At the optB88-vdW level, Al₄GaInSe₃Te₃ (Cm) (remark: doubtful: it includes the strain energy of another functional's geometry) shows a ΔE_mix vs. Cm InGa₅Te₃Se₃ and Cm InAl₅Te₃Se₃ of -3.665 meV atom⁻¹.
According to GGA-PBEsol, Al₃Ga₂InSe₃Te₃ (Cm) (remark: doubtful: it includes the strain energy of another functional's geometry) has a ΔE_mix vs. Cm InGa₅Te₃Se₃ and Cm InAl₅Te₃Se₃ of -1.570 meV atom⁻¹.
At the MS1 level, Al₂Ga₃InSe₃Te₃ (Cm) (remark: doubtful: it includes the strain energy of another functional's geometry) shows a ΔE_mix vs. Cm InGa₅Te₃Se₃ and Cm InAl₅Te₃Se₃ of -18.62 meV atom⁻¹.